Calculated properties

Nb4AuZnC2 [P-6m2], on the lattice of Nb4AuAlC2
functional: DFT-PBEsol
phonon-limited in-plane resistivity ρ_ab at room temperature: 32.01 μΩ cm
c-axis ρ_e-ph at room temperature: 50.78 μΩ cm
e-ph coupling constant: 0.563
mean free path of electrons at room temperature: 4.755 nm